Task: estimate the HSE06 result for the neutral Vac_Pd defect (site 1 of 4) in Nb2Pd9Bi (space group P4/mmm) (24-atom cell, μi = μi(pure element)) (remark: doubtful: it includes the strain energy of another functional's geometry).
Answer: formation energy 0.88 eV

Q: What does PBEsol give for a neutral Sr-on-Ca antisite in Sr2Ca6IrPd (space group Fm-3m) (40-atom cell, from the pure elements)?
A: The formation energy is 0.16 eV.

Task: estimate the BEEF-vdW result for the neutral In_i defect in La6In2C (space group Fm-3m) (36-atom cell, μi = μi(pure element)) (remark: doubtful: it includes the strain energy of another functional's geometry).
Answer: formation energy 0.88 eV

Task: estimate the HSE06 result for a neutral O interstitial in TiAl7 (space group Fm-3m) (32-atom cell, Al-rich) (remark: doubtful: it includes the strain energy of another functional's geometry).
Answer: formation energy -3.50 eV

Q: What does SCAN+rVV10 give for the neutral Vac_Al defect (site 3 of 5) in ordered Ga0.375Al0.625P0.125As0.875 (space group Pm) (32-atom cell, μi = μi(pure element)) (remark: doubtful: it includes the strain energy of another functional's geometry)?
A: The formation energy is 4.57 eV.

Q: What does HSE06 give for the neutral Vac_Zn defect (next to 4 Se) in ordered Hg0.4Zn0.6Se0.8Te0.2 (space group R3m) (40-atom cell, μi = μi(pure element)) (remark: doubtful: it includes the strain energy of another functional's geometry)?
A: The formation energy is 3.85 eV.

Task: estimate the SevenNet-l3i5 (machine-learned potential) result for the neutral O_i defect in TaC (space group P63/mmc) (Ta-rich case, periodic cell with 36 atoms).
Answer: formation energy 0.80 eV

Q: What does HSE06 give for a neutral Si-on-Ga antisite (4-fold site) in La2Au4Ga3Si (space group P-4m2) (30-atom cell, from the pure elements) (remark: doubtful: it includes the strain energy of another functional's geometry)?
A: The formation energy is 0.32 eV.

Task: estimate the SevenNet-l3i5+D3(BJ) (machine-learned potential) result for the neutral Vac_Ba defect in BaCaZnTe3 (space group Cmcm) (36-atom cell, μi = μi(pure element)).
Answer: formation energy 4.52 eV

Task: estimate the vdW-DF3-opt1 result for the neutral Vac_Sb defect in chalcopyrite ZnGeSb2 (32-atom cell, μi = μi(pure element)) (remark: doubtful: it includes the strain energy of another functional's geometry).
Answer: formation energy 1.54 eV

Task: estimate the PBEsol result for the neutral Vac_O defect (site 1 of 2) in SrNb5O8 (space group P4/m) (28-atom cell, μi = μi(pure element)).
Answer: formation energy 6.41 eV

Q: What does SG4 give for a neutral Pd vacancy (site 2 of 2) in YPd4Zn8 (space group C2/m) (26-atom cell, from the pure elements) (remark: doubtful: it includes the strain energy of another functional's geometry)?
A: The formation energy is 2.14 eV.

Q: What does HSE06 give for the neutral Vac_Cu defect (next to 8 Al and 3 Co) in RuCoCu2Al6 (space group P3m1) (30-atom cell, μi = μi(pure element)) (remark: doubtful: it includes the strain energy of another functional's geometry)?
A: The formation energy is 1.27 eV.

Q: What does r²SCAN+D3(BJ)-ATM give for a neutral Se-on-S antisite (site 1 of 3) in Cd6S5Se (space group R3) (24-atom cell, from the pure elements)?
A: The formation energy is 0.25 eV.

Task: estimate the PET-OMat-S (machine-learned potential) result for a neutral Cu-on-U antisite in UAuCu4 (space group F-43m) (24-atom cell, from the pure elements) (remark: not the ground state).
Answer: formation energy 0.84 eV

Q: What does HSE06 give for a neutral In-on-Ga antisite (site 2 of 2) in ScInGaN3 (space group C2) (36-atom cell, from the pure elements) (remark: doubtful: it includes the strain energy of another functional's geometry)?
A: The formation energy is 0.67 eV.

Task: estimate the HSE06 result for the neutral Rh_Nb defect in NbRh5Si (space group P4/mmm) (28-atom cell, μi = μi(pure element)) (remark: doubtful: it includes the strain energy of another functional's geometry).
Answer: formation energy 3.67 eV

Task: estimate the r2SCAN result for the neutral Vac_S defect (site 1 of 3) in ordered SnS0.75SeTe0.25 (space group Pm) (24-atom cell, μi = μi(pure element)) (remark: doubtful: it includes the strain energy of another functional's geometry).
Answer: formation energy 1.48 eV

Q: What does r²SCAN+SOC give for a neutral Cu vacancy (site 2 of 3) in AuCu5 (space group Cmmm) (36-atom cell, Au-rich) (remark: doubtful: it includes the strain energy of another functional's geometry)?
A: The formation energy is 0.96 eV.

Task: estimate the optPBE-vdW result for the neutral Vac_Al defect in Ti2NiAl (space group I4/mmm) (32-atom cell, μi = μi(pure element)) (remark: doubtful: it includes the strain energy of another functional's geometry).
Answer: formation energy 3.07 eV

Q: What does r²SCAN+rVV10 give for a neutral Pd vacancy (next to 1 Co and 11 Pd) in CoPd8 (space group I4/mmm) (27-atom cell, Pd-rich) (remark: doubtful: it includes the strain energy of another functional's geometry)?
A: The formation energy is 1.77 eV.

Task: estimate the r²SCAN+rVV10 result for the neutral Vac_Tl defect in LiTl2SbCl6 (space group C2/m) (30-atom cell, μi = μi(pure element)) (remark: doubtful: it includes the strain energy of another functional's geometry).
Answer: formation energy 2.55 eV

Task: estimate the PET-OMat-S (machine-learned potential) result for a neutral Te vacancy in CsLaTe2 (space group R-3m) (28-atom cell, from the pure elements).
Answer: formation energy 3.69 eV

Q: What does AM05 give for a neutral H interstitial in Rb2CoNi2S4 (space group Fmmm) (36-atom cell, from the pure elements) (remark: doubtful: it includes the strain energy of another functional's geometry)?
A: The formation energy is -0.05 eV.